DFT results

DFT-r2SCAN predicts that ZnCs₂Ge₃S₈ (space group P2₁/c, no. 14) (remark: it relaxed far from the starting structure) has a cell parameter a of 7.312 angstrom, a lattice parameter b of 17.076 angstrom, a c of 15.636 angstrom and a lattice angle β of 124.28 degrees.